{"compound": "Ca₂PtGa₁₀", "space_group": "I4/mmm", "method": "r²SCAN", "shortest Ga–Ga bond length [Å]": 2.44, "dNN(Pt–Ga) [Å]": 2.57, "dNN(Ca–Ga) [Å]": 3.20}
{"compound": "VRhPdAu", "space_group": "P4mm", "method": "r²SCAN", "dNN(V–Rh) [Å]": 2.53, "dNN(V–Pd) [Å]": 2.70, "shortest Au–Au bond length [Å]": 2.79}
{"compound": "MgHf₂Zr₆", "space_group": "P6̄m2", "method": "r²SCAN", "shortest Zr–Zr bond length [Å]": 2.96, "dNN(Hf–Zr) [Å]": 3.08, "shortest Mg–Mg bond length [Å]": 3.21}
{"compound": "K₃Np₂O₇", "space_group": "P1̄", "method": "r2SCAN+U", "dNN(Np–O) [Å]": 1.92, "dNN(K–O) [Å]": 2.65}
{"compound": "gallium bismuthide", "space_group": "P2₁/m", "method": "r2SCAN+rVV10", "shortest Ga–Ga bond length [Å]": 2.75, "dNN(Ga–Bi) [Å]": 3.00}
{"compound": "Yb2RuB6", "space_group": "Pbam", "method": "r²SCAN", "shortest B–B bond length [Å]": 1.72, "dNN(Ru–B) [Å]": 2.32, "dNN(Yb–B) [Å]": 2.55}
{"compound": "Ca4Au3In", "space_group": "Pmm2", "method": "r²SCAN", "dNN(Au–In) [Å]": 2.89, "shortest Au–Au bond length [Å]": 2.90, "dNN(Ca–Au) [Å]": 3.04}
{"compound": "LaAuZn₂", "space_group": "F4̄3m", "method": "r²SCAN", "dNN(Au–Zn) [Å]": 3.01, "dNN(La–Au) [Å]": 3.01, "dNN(La–Zn) [Å]": 3.01}